Calculated properties

| Compound | Space group | Case | Theory | Remark | Result |
|---|---|---|---|---|---|
| cubic Dy2O3 | - | Cu substituting for Dy, at the 8a Wyckoff position with 6 O nearest neighbours, average distance 2.28 Å | r²SCAN | - | Bader charge of the Cu atom in charge state +2 1.47 e; Bader charge of the Cu atom in charge state +1 1.41 e; Bader charge of the Cu atom in charge state 0 1.37 e; Bader charge of the Cu atom in charge state -1 1.19 e; Bader charge of the Cu atom in charge state -2 0.60 e |
| Ga3AlP4 | #215 | Cu substituting for Ga, alloy with an ordered atomic arrangement | r²SCAN | - | Bader charge of the Cu atom in charge state -2 0.26 e |
| (001) CuCl2 | - | top Cu atom (originally bonded to 4 Cl) carrying 1 NH2 (the surface has 1 Cl fewer), 1.67 nm^2 surface supercell | r2SCAN+rVV10 | a lower magnetic state may exist | q_Bader(Cu) 1.02 e; summed ligand Bader charge -0.36 e; Cu atom outward displacement -0.01 Å; shortest Cu–surface bond length 2.31 Å; number of surface atoms still bonded to the Cu atom 3 |
| (110) CuCl | - | top Cu atom (originally bonded to 3 Cl) carrying 1 CF3COO (the surface has 1 Cl fewer), 1.60 nm^2 surface supercell | r2SCAN+rVV10 | the whole slab distorted, so it may not be the real surface | q_Bader(Cu) 0.64 e; summed ligand Bader charge -0.77 e; Cu atom outward displacement -0.09 Å; shortest Cu–surface bond length 2.22 Å; number of surface atoms still bonded to the Cu atom 2 |